HISS gives Sn on In's site with added H near the interface of amorphous HfO2 on amorphous In2O3 (3.0 Å into the amorphous In2O3 from interface 1) (remark: one site in one model; a metastable level in HSE06; the glass itself may hold the carrier; includes a wider rearrangement of the stack; the same calculation in HSE06 missed its lab check) a transition level above valence band of amorphous In2O3 (+4/+3) of 2.49 eV.